Computed values

When the Ba–F complex (Ba<sub>Hf</sub>–F<sub>i</sub>) in monoclinic HfO<sub>2</sub> (charge 0, spin 1/2, about C1 symmetry, nucleus: O with 1 O at 1.45 Å, 2 Hf at 2.09 to 2.77 Å and 1 Ba at 2.70 Å, part of the defect, 4.78 Å from the atom with the most spin) is calculated with DD-PBE0 on HSE06 geometries (remark: a lower, rearranged state exists), the isotropic ¹⁷O hyperfine coupling a is -0.80 MHz, the axial ¹⁷O hyperfine coupling b (A∥ = a + 2b) is -0.55 MHz, the quadrupole coupling eQVzz/h of ¹⁷O is -20.1 MHz and the net spin on the atom (in its Voronoi cell) is 0.003 electrons.